Computed values

At the r²SCAN+rVV10 level, the Ti(0001)/w-Ga0.67Sc0.33N(0001)/Ti(0001) junction in short circuit (8 cation planes thick, ordered alloy with zigzag chains of the rarer cation, hcp Ti strained to fit the film, single domain, planes counted from the interface that the polarization points away from) (remark: not checked against measurements; an electrode reconstructed; an interface reacted) shows an out-of-plane polar cation–anion displacement in cation layer 7 of 0.66 Å and an out-of-plane polar cation–anion displacement in cation layer 8 of -0.07 Å. According to r²SCAN+rVV10, a hexagonal wurtzite Al0.67Sc0.33N(0001) slab between the Ti-terminated (111) surfaces of two TiN electrodes shorted together (16 cation layers, cation-ordered alloy with the minority species in zigzag chains, rocksalt-structured TiN strained into lattice match with the film, sharp-interface monodomain model, layers indexed from the interface at the tail of P) (remark: not checked against measurements; the electrode is strained by up to 5.6%) has an out-of-plane polar cation–anion displacement in cation layer 7 of 0.52 Å, an out-of-plane polar cation–anion displacement in cation layer 8 of 0.52 Å, an out-of-plane polar cation–anion displacement in cation layer 9 of 0.52 Å, an out-of-plane polar cation–anion displacement in cation layer 10 of 0.52 Å, an out-of-plane polar cation–anion displacement in cation layer 11 of 0.52 Å and an out-of-plane polar cation–anion displacement in cation layer 12 of 0.52 Å. According to r²SCAN+rVV10, a hexagonal wurtzite Al0.67Sc0.33N(0001) slab between the V-terminated (111) surfaces of two VN electrodes shorted together (8 cation layers, cation-ordered alloy with the minority species in zigzag chains, rocksalt-structured VN strained into lattice match with the film, sharp-interface monodomain model, layers indexed from the interface at the tail of P) (remark: not checked against measurements; an electrode reconstructed) has an out-of-plane polar cation–anion displacement in cation layer 7 of 0.54 Å and an out-of-plane polar cation–anion displacement in cation layer 8 of 0.55 Å. At the r²SCAN+rVV10 level, a shorted capacitor of tetragonal (P4mm) PbTiO3 (001) between Pt(001) electrodes (17 cation planes thick, ending in TiO2, fcc Pt strained to fit the film, abrupt single-domain model, with Sn in place of all the outermost cations at its top interface, polarized away from the top interface, planes counted from the interface that the polarization points away from) (remark: not checked against measurements) shows an out-of-plane polar cation–anion displacement in cation layer 7 of 0.34 Å, an out-of-plane polar cation–anion displacement in cation layer 8 of 0.47 Å, an out-of-plane polar cation–anion displacement in cation layer 9 of 0.34 Å, an out-of-plane polar cation–anion displacement in cation layer 10 of 0.46 Å, an out-of-plane polar cation–anion displacement in cation layer 11 of 0.34 Å and an out-of-plane polar cation–anion displacement in cation layer 12 of 0.47 Å.